Computed values

crystal  space group  case  method  remark  result  lab value
Ta2W4Ru  R-3m  -  r²SCAN  -  density of states N(E) averaged over approximately E_F ± 0.2 eV 0.514 states/eV per atom  -
HfCd6O8  Fm-3m, #225  -  GGA-PBEsol  -  bulk modulus B_0 126 GPa  -
RuSi  Immm  -  rev-vdW-DF2  -  volume 13.4 Å^3/atom  -
MoTa4  C2/m, #12  -  EAM (force field)  -  Hill shear modulus 77.07 GPa; isotropic Young's modulus in the Voigt–Reuss–Hill (VRH) scheme 205.7 GPa; Poisson's ratio (Hill) 0.335; polycrystalline longitudinal elastic wave velocity v_l 4.458 km/s; isotropic aggregate V_S 2.223 km/s; elastic Debye temperature θ_D 286.2 K  -
LiNaSeO4  F-43m, #216  -  MN15-L  -  calculated band-gap energy 2.24 eV  -
V2NbHfC4  Pmm2, #25  -  GGA-PBEsol  -  density of states N(E) averaged over approximately E_F ± 0.2 eV 0.438 states/eV per atom; Hill shear modulus 193.8 GPa; isotropic Young's modulus in the Voigt–Reuss–Hill (VRH) scheme 476.7 GPa; Poisson's ratio (Hill) 0.230; polycrystalline longitudinal elastic wave velocity v_l 8.033 km/s; isotropic aggregate V_S 4.757 km/s  -
CoAu2Sr2O2S2  I4/mmm, #139  -  GGA-PBEsol  -  density of states N(E) averaged over approximately E_F ± 0.2 eV 0.421 states/eV per atom; spin polarization near E_F -79.69 %; largest local spin magnetic moment μ_spin 1.945 μB  -
Ni4Fe  I4/m, #87  -  LDA  -  total magnetic moment per atom 1.03 μ_B/atom  Fe0.2Ni0.8 (alloy, Fm-3m): saturation moment per atom = 1.04 μB
Ba4SSe3  Pmmm  -  HSE06  -  calculated band-gap energy 2.86 eV  -
Zn2Co3V  P4/mmm, #123  -  HSE06  -  formation energy per atom 0.21 eV atom⁻¹  -
Cr2MoVN4  P3m1  +2.4% biaxial strain in the (0001) plane  GGA-PBEsol  -  min. optical phonon freq. at Γ (imag. as negative) 155.1 1/cm  -
GaAuAg2F6  C2/m, #12  -  r²SCAN  doubtful: two programs disagree under PBEsol  average nearest-neighbour interatomic distance 1.989 Å  -
GeBi4Te7  P-3m1, #164  biaxially strained by -1% in the (0001) plane  r2SCAN+rVV10  -  calculated direct band gap 0.868 eV  unstrained GeBi4Te7 (P-3m1): band gap = 0.22 eV (0 K)
Ti2InC  P63/mmc  -1.5% uniaxial strain along [0001]  HSE06  -  calculated band-gap energy 0.00 eV  unstrained Ti2InC (P63/mmc): band gap = 0 eV (a metal, no gap)
CsLiNiF6  P312  -  r²SCAN  without LO-TO splitting  maximum zone-center phonon frequency (no LO-TO splitting) 661 1/cm  -
MoNb5  Cmmm, #65  -2.4% uniaxial strain parallel to [010]  MACE-MPA-0 (machine-learned potential)  without LO-TO splitting  maximum zone-center phonon frequency (no LO-TO splitting) 224 1/cm  -
MoWGe2Si2  Cm, #8  -  GGA-PBEsol  -  polycrystalline longitudinal elastic wave velocity v_l 6.754 km/s; isotropic aggregate V_S 4.242 km/s; elastic Debye temperature θ_D 575.8 K  -
Mg2ScWS3O3  P1  -  r²SCAN  -  volume 15.8 Å^3/atom  -
HgCaCl2  R-3m, #166  [0001], [11-20] shear strain component = +2.25%  r²SCAN  without LO-TO splitting  maximum zone-center phonon frequency (no LO-TO splitting) 267 1/cm  -
Mg2Cd2STe3  Pmm2  -  GGA-PBEsol  -  isotropic aggregate V_S 1.722 km/s; elastic Debye temperature θ_D 183.8 K  -
ordered CdS0.6Te0.4  Imm2, #44  -  GGA-PBEsol  -  formation energy per atom -0.51 eV atom⁻¹  -
KS  P63/mmc, #194  -  GGA-PBEsol  -  ε(0) 6.8  -
BaCaAu2Ag2  P-3m1  -  GGA-PBEsol  -  density of states N(E) averaged over approximately E_F ± 0.2 eV 0.301 states/eV per atom; Hill shear modulus 19.40 GPa; isotropic Young's modulus in the Voigt–Reuss–Hill (VRH) scheme 52.09 GPa; stiffness matrix element C11 102.7 GPa; stiffness matrix element C12 70.67 GPa; stiffness matrix element C13 28.90 GPa  -
PdCaF6  Fm-3m, #225  biaxially strained by +2% in the (111) plane  GGA-PBEsol  -  min. optical phonon freq. at Γ (imag. as negative) -44.70 1/cm; direction-averaged optical dielectric constant 2.353; direction-averaged n(0) 1.534; birefringence (n_e − n_o) -0.009  -